crystal  symmetry  method  remark  energy relative to the zinc blende structure [meV/atom]
GaP (gallium phosphide)  R3̄m, #166  PBE+D4  -  136.9
rock-salt boron phosphide  -  r²SCAN  doubtful: it includes the strain energy of another functional's geometry  1228